Calculated properties

Formula  Symmetry  System  Functional  Result
Al2CoCu2  #139  -  PBEsol  volume 12.6 Å³/atom
Cd3SSe2  P3m1  +1.2% uniaxial strain along [0001]  PBE0@PBE  calculated smallest direct gap 2.128 eV
VBaAs2O8  #12  at 15 GPa  r2SCAN-L  largest spin moment on one atom 0.950 μB
Cd4Rh3Ru3Cr2  #47  -  MACE-MPA-0 (machine-learned potential)  formation energy 0.11 eV/atom